At the r2SCAN+rVV10 level, the (11-1) surface of OsSbS (P21/c) shows a surface energy of 1.52 J/m^2.
At the DFT-r2SCAN level, the (110) surface of Ba2Pd2Sn (Fdd2) shows a surface energy of 0.71 J/m^2.
According to DFT-r2SCAN, the (210) surface of spinel ZnFe2O4 (Fd-3m) has a surface energy of 1.36 J/m^2.
According to DFT-r2SCAN, the Cu₅Au₄Al(001) surface (P1̄, #2) has a surface energy of 1.22 J/m^2.
According to r2SCAN+D4, the Ge₂Te₃(101̄2) surface (P3̄1m, #162) has a surface energy of 0.24 J/m^2.
At the DFT-r2SCAN level, the Hf₃C₂O(011) surface (Immm, #71) shows a surface energy of 1.93 J/m^2.
At the DFT-r2SCAN level, the pyrite-type PdN₂(110) surface shows a surface energy of 0.36 J/m^2.
According to DFT-r2SCAN, the (112) surface of Nb5SiB2 (I4/mcm) has a surface energy of 3.05 J/m^2.
At the DFT-r2SCAN level, the (001) surface of Cu2CdGeSeS3 (Cm) shows a surface energy of 0.36 J/m^2.
At the DFT-r2SCAN level, the YPb₃(331) surface (Pm3̄m, #221) shows a surface energy of 0.48 J/m^2.
According to r2SCAN+D3, the Rb₂Te₂(112̄2) surface (P6̄2m, #189) has a surface energy of 0.29 J/m^2.
According to DFT-r2SCAN, the Zn₂SnSiN₄(010) surface (Pmn2₁, #31) has a surface energy of 1.21 J/m^2.
At the DFT-r2SCAN level, the ZrSnO₄(110) surface (P2/c, #13) shows a surface energy of 1.42 J/m^2.
At the DFT-r2SCAN level, the B₆P(101̄1) surface (R3̄m, #166) shows a surface energy of 2.65 J/m^2.
According to r2SCAN+rVV10, the InBi(111) surface (Fm3̄m, #225) has a surface energy of 0.54 J/m^2.
At the DFT-r2SCAN level, the Cd₂Sn₂As₃P(100) surface (C2, #5) shows a surface energy of 0.62 J/m^2.